Computed values

Crystal, Symmetry, System, Method, Result
Be2SnGePAs3, P1, at 1.5 GPa, r²SCAN, volume 20.0 Å³/atom
LaLuP2, P4/mmm, -, GGA-PBEsol, density of states within about 0.2 eV of the Fermi level 0.111 states/eV per atom; shear modulus (Hill average) 54.46 GPa; Young's modulus (Hill average) 134.0 GPa; elastic constant C11 150.0 GPa; elastic constant C12 73.61 GPa; elastic constant C13 24.32 GPa